SnGe3O8 (Immm, No. 71), mobile holes (h⁺) by PBEsol on HSE06 bands → drift mobility at 300 K (a) 22 cm²/(V s), drift mobility at 300 K (b) 28 cm²/(V s), drift mobility at 300 K (c) 23 cm²/(V s)
MgGeP2 (I-42d), electrons by PBEsol on HSE06 bands + spin-orbit coupling → drift mobility at 300 K (a) 530 cm²/(V s), drift mobility at 300 K (c) 380 cm²/(V s)
ferroelectric LiTaO3 (R3c), electrons by PBEsol on HSE06 bands + spin-orbit coupling → drift mobility at 300 K 11 cm²/(V s), weighted mobility at 300 K 53 cm²/(V s), diffusion coefficient at 300 K 0.28 cm²/s, momentum relaxation time at 300 K 10 fs, acoustic branches share of resistance to nearest 5 percent 10, conductivity mass at 300 K 1.6 m_e
CuAu-ordered Ga2AsP (P-4m2, No. 115), negative charge carriers (e⁻) by PBEsol on HSE06 bands → drift mobility at 300 K (a) 390 cm²/(V s), drift mobility at 300 K (c) 690 cm²/(V s)